Computed values

methylated amorphous SiO2 as a model for SiOCH, with 2.8 Si–CH3 nm⁻² and 1.4 OH nm⁻², reaction C-H* + RuO4 → C-(RuO4·H)*, surface cell area 1.45 nm² by ωB97M-V//r²SCAN+rVV10 (remark: r2SCAN+rVV10 missed its lab check on barriers; a lower, reacted state exists; its electronic state is in doubt; one patch of a glass that a learned potential made; the slab may have a lower form) => E_a from the adsorbed state 1.37 eV
O-covered TiN(111) (1 ML O in the sites the next N layer would occupy), 1/3 of the O carrying H, reaction Mo(CO)6 → Mo(CO)5* + CO, surface cell area 0.93 nm² by optB88-vdW//r²SCAN+rVV10 (remark: r2SCAN+rVV10 missed its lab check on barriers; the saddle may be that of another motion) => E_a from the adsorbed state 1.26 eV, ΔE_TS (vs. separated reactants) 0.66 eV
Ge(100)-(2×1), with one H on each dimer atom, etch step (*Ge)GeF3 + HF(g) + H2O(g) → *GeH + GeF4(g) + H2O(g) (HF breaking the last Ge-Ge back bond, with H2O as the proton's relay; once the site has reacted with 2 HF), 1.28 nm² cell by r²SCAN+rVV10 (remark: this method missed its lab check on barriers) => energy barrier from the adsorbed reactants to the transition state 2.09 eV, transition state energy E_TS referenced to the free reactants 1.02 eV
otherwise hydrogen-covered silicon (110) surface, reaction Al(CH3)3(g) → Al(CH3)2* + CH3* (dissociative adsorption) at two bonded surface atoms (bare Si and bare Si), 1.25 nm² supercell by rev-vdW-DF2//r²SCAN+rVV10 (remark: r2SCAN+rVV10 missed its lab check on barriers; a barrierless path may exist; the saddle may be that of another motion) => activation barrier from the adsorbed state 0.02 eV, relative energy of the transition state (zero = separated reactants) -0.73 eV, energy barrier of the reverse step 1.72 eV
fluorinated wurtzite ZnO(10-10) with 11.9 F/nm², ligand transfer F* + In(CH3)3 → CH3* + InF(CH3)2, which hands CH3 to a top Zn atom (originally bonded to 4 F and 1 O), 1.34 nm² supercell by RPBE//r²SCAN+rVV10 (remark: r2SCAN+rVV10 missed its lab check on barriers; a higher saddle may lie on the way; the barrier may be largely the molecule's release from another site; the surface is metastable, as it has a lower form) => intrinsic activation energy (relative to the adsorbed reactant) 0.43 eV, apparent activation barrier relative to the separated reactants 0.71 eV, reverse activation energy from the adsorbed products 0.93 eV, overall energy barrier, desorption included (largest energy rise from any state to any later state) 0.71 eV
Ru(0001) with 4.0 F per nm² on its terrace, etch step *RuF4 + *F → RuF5(g) (the Ru is an adatom, and takes F from the terrace), 1.01 nm² cell by RPBE//r²SCAN+rVV10 (remark: not checked against measurements; its electronic state is in doubt) => transition-state energy relative to the initial state of the path 0.50 eV, reverse activation energy from the adsorbed products 0.14 eV
adsorbate-free anatase TiO2(101), ligand transfer O* + NbF5 → O-NbF4* + F*, which hands F to a top Ti atom (originally bonded to 5 O), 1.55 nm² supercell by RPBE//r²SCAN+rVV10 (remark: not checked against measurements; a higher saddle may lie on the way) => intrinsic activation energy (relative to the adsorbed reactant) 0.39 eV, apparent activation barrier relative to the separated reactants -0.21 eV, E_b,rev 0.14 eV
amorphous Si3N4 with 4.3 NH2 and 4.3 NH per nm², carrying the product of N-H* + Mo(NtBu)2(NMe2)2 → N-Mo(NtBu)2(NMe2)* + HNMe2, reaction Mo(NtBu)2(NMe2)* + H2 → MoH(NtBu)(NHtBu)(NMe2)*, surface cell area 2.33 nm² by ωB97M-V//r²SCAN+rVV10 (remark: not checked against measurements; its edge-sharing tetrahedra may be unusually reactive; one patch of a glass that a learned potential made; the slab has a lower form) => E_a from the adsorbed state 1.43 eV, ΔE_TS (vs. separated reactants) 1.31 eV, ΔE, separated reactants → adsorbed products 0.19 eV